Calculated properties

Within PBEsol + Landauer transport, a Σ5 (001) coincidence-site-lattice twist boundary decorated with oxygen in body-centred cubic molybdenum (interstitial dopant, areal concentration 2.01×10¹⁸ m⁻²) (remark: the same calculation in r2SCAN missed its lab check on pure metals' clean boundaries; may not be converged) is found to have an excess specific resistance relative to the clean boundary of 0.27 fΩ m², a specific resistance of 1.34 fΩ m², a 1 − T̄ (T̄ = mean electron transmission probability) of 63.0 % and a Landauer conductance per unit area of 0.4713 ×10¹⁵ S/m².
N at the Σ11 [1-10] symmetric tilt grain boundary with (113) boundary plane in fcc Cu (interstitial dopant, areal concentration 3.14×10¹⁸ m⁻²) was studied in r2SCAN + Landauer transport (remark: this method missed its lab check on pure metals' clean boundaries; may not be converged), where its excess specific resistance relative to the clean boundary equals 0.386 fΩ m², its specific resistance equals 0.451 fΩ m², its 1 − T̄ (T̄ = mean electron transmission probability) equals 33.8 % and its Landauer conductance per unit area equals 0.7495 ×10¹⁵ S/m².